Simulation summary

CsNaPb2Br6 (#123)
functional: DFT (PBEsol)
hole eff. mass (directional harmonic avg.): 0.144 m_e

Sc2In2YAlN6 (#8)
functional: DFT (PBE)
remark: doubtful
hole eff. mass (directional harmonic avg.): 2.717 m_e

Ba2ZrTiO6 (#123)
functional: GLLB-SC
remark: doubtful
hole eff. mass (directional harmonic avg.): 1.814 m_e

GeSiO4 (#216), with the lattice vectors of SnSiO4
functional: DFT (PBE)
remark: doubtful
hole eff. mass (directional harmonic avg.): 1.893 m_e

Cs2NaFeF6 (#225)
functional: LDA+U
remark: doubtful
hole eff. mass (directional harmonic avg.): 8.236 m_e

beta-Si3N4, ε_[0001] = -0.5%, uniaxial
functional: DFT (PBEsol)
hole eff. mass (directional harmonic avg.): 1.026 m_e
strain energy Es: 0.490 meV per atom
σ_uniaxial (tensile > 0): -2.446 GPa

BaSn3O4 (#8)
functional: DFT-LDA
remark: doubtful
hole eff. mass (directional harmonic avg.): 1.261 m_e

SnGeSeTe (#160)
functional: optB88-vdW
remark: doubtful
hole eff. mass (directional harmonic avg.): 0.180 m_e

Sn3Ge3N8 (#166)
functional: MS2
hole eff. mass (directional harmonic avg.): 0.678 m_e

BiScO3 (R3c), -1.5% biaxial strain in the (0001) plane
functional: DFT (PBEsol)
remark: doubtful
hole eff. mass (directional harmonic avg.): 1.720 m_e

Cd2SSe (R3m), +1% biaxial strain in the (0001) plane
functional: DFT (PBEsol)
hole eff. mass (directional harmonic avg.): 0.193 m_e
strain energy Es: 1.237 meV per atom
mean in-plane normal stress in the tension-positive convention: 0.911 GPa

BaSnZr2O6 (Pmm2), -3.6% biaxial strain in the (010) plane
functional: DFT (r2SCAN)
remark: doubtful
hole eff. mass (directional harmonic avg.): 1.408 m_e